First-principles data

formula  symmetry  theory  result  experimental value
Sr$_{2}$VO$_{9}$As$_{2}$  Cc  r²SCAN+U  elastic tensor component C$_{44}$ 49.2 GPa; elastic tensor component C$_{55}$ 64.6 GPa; elastic tensor component C$_{66}$ 29.9 GPa; elastic tensor component C$_{15}$ -15.0 GPa; elastic tensor component C$_{25}$ 5.2 GPa; elastic tensor component C$_{35}$ -1.0 GPa  -
GaHgCs$_{2}$I$_{3}$  Immm  r²SCAN+rVV10  number of electrons in occupied 4p states per Ga atom 2.0; number of electrons in occupied 5p states per I atom 5.6; centre of gravity of the occupied I 5p states with respect to the Fermi energy -2.95 eV  -
ordered Cs$_{0.5}$K$_{0.5}$C  Pnma  r2SCAN  average QTAIM atomic volume of Cs 39.7 Å^3; average QTAIM atomic volume of K 21.8 Å^3; average QTAIM atomic volume of C 23.4 Å^3  -
WVF$_{6}$  R$\bar{3}$  r²SCAN+U  mean atomic volume 13.6 Å³/atom  -
SrAs$_{2}$S$_{4}$  Cc  HSE06  calculated band gap 2.48 eV  -
bcc As  -  r2SCAN  number of electrons in occupied 4s states per As atom 1.9; centre of gravity of the occupied As 4s states with respect to the Fermi energy -10.50 eV; number of electrons in occupied 4p states per As atom 3.1; centre of gravity of the occupied As 4p states with respect to the Fermi energy -3.69 eV  -
Cu2Ge  I4/mmm  r2SCAN  Cu–Ge nearest-neighbor distance 2.49 Å  -
IrMnGe$_{2}$  Pmmn  r2SCAN  magnetisation μ$_{0M}$ 0.63 T; spin polarization at the Fermi level -2 %  -
Cs$_{3}$Se$_{2}$O$_{8}$  C2  HSE06  magnitude of the largest O magnetic moment within atomic spheres 0.39 μ_B  -
GaTi$_{6}$C  R$\bar{3}$  r2SCAN  elastic tensor component C$_{11}$ 213 GPa; elastic tensor component C$_{12}$ 80.9 GPa; elastic tensor component C$_{13}$ 80.1 GPa; elastic tensor component C$_{33}$ 249 GPa; elastic tensor component C$_{44}$ 57.0 GPa; elastic tensor component C$_{14}$ 11.4 GPa  -
IrO$_{3}$  P6$_{3}$22  r2SCAN  O-site V$_{zz}$ 7.40 ×10²¹ V/m²; O quadrupolar asymmetry parameter η$_{Q}$ 0.04; size of the O NMR quadrupolar coupling C$_{Q}$ 4.58 MHz; highest O NQR frequency 1.37 MHz  -
Ru$_{3}$Sc$_{3}$Ge$_{2}$B  P$\bar{6}$2m  r2SCAN  modulus of elasticity in shear 99.4 GPa; Young modulus 248 GPa; Poisson's ratio 0.25; mass per unit volume 7.38 g/cm3; bulk modulus B 164 GPa; universal anisotropic index 0.08  -
AgPt$_{2}$Ca$_{5}$  I4/mcm  r2SCAN  mean atoms-in-molecules (AIM) charge on Ca 1.27 e; mean atoms-in-molecules (AIM) charge on Pt -2.08 e; mean atoms-in-molecules (AIM) charge on Ag -2.19 e  -
HgPd$_{6}$Pu  P4/mmm  r2SCAN  number of electrons in occupied 6d states per Pu atom 2.7; centre of gravity of the occupied Pu 6d states with respect to the Fermi energy -3.08 eV; number of electrons in occupied 5f states per Pu atom 5.0; centre of gravity of the occupied Pu 5f states with respect to the Fermi energy -1.89 eV; number of electrons in occupied 4d states per Pd atom 9.3; centre of gravity of the occupied Pd 4d states with respect to the Fermi energy -2.54 eV  -
V$_{4}$YGd$_{3}$O$_{16}$  C222  r2SCAN  opposite-spin valence band edge below the VBM 0.00 eV; absolute difference between majority- and minority-spin CBM energies 0.03 eV  -
PbS  I4/mmm  r²SCAN+rVV10  DOS effective mass m$_{d}$* of the conduction band 0.61 m_0; effective density of states in the conduction band at room temperature 1.2e+19 per cm³; energy separation to the next conduction band 3.61 eV; hole effective mass m$_{h}$* 0.28 m_0; hole DOS effective mass 0.85 m_0; valence band effective density of states N$_{v}$ at room temperature 2e+19 per cm³  PbS (Fm-3m): hole mass = 0.1 m_e (approximate)
HoTlS$_{2}$  R$\bar{3}$m  r²SCAN+rVV10  VB1–VB2 splitting 1.03 eV  -
Mg3Zr13  Amm2  r2SCAN  bulk elastic modulus 80 GPa  -
K$_{3}$RbAs$_{2}$O$_{5}$  Cm  HSE06  calculated band gap 4.55 eV  -
MgCaSi  Pnma  r2SCAN  Pugh's ductility index (B/G) 1.21; speed of sound (longitudinal) 7.07 km s⁻¹; shear-wave speed c$_{s}$ 4.44 km s⁻¹; v$_{m}$ 4.89 km s⁻¹; Debye temperature 513 K; lower limit of lattice thermal conductivity 1.1 W/(m·K)  -
PdP$_{2}$  Pa$\bar{3}$  r2SCAN  bulk elastic modulus 152 GPa  -
Al$_{2}$Cu$_{5}$V  P4/mmm  r2SCAN  plasma frequency 3.63 eV; r.m.s. Fermi speed 5.60 ×10⁵ m/s; ρλ 22.2 ×10⁻¹⁶ Ω m²; smallest principal plasma frequency 2.94 eV; ω$_{p}$,max 3.93 eV; ρλ product along the best axis 19.0 ×10⁻¹⁶ Ω m²  -
NaV2O5  Pmn21  r²SCAN+U  paramagnetic Curie temperature θ$_{p}$ -45 K  -
AgNiO(AsO4)  P-1  r²SCAN+U  mean atomic volume 12.0 Å³/atom  -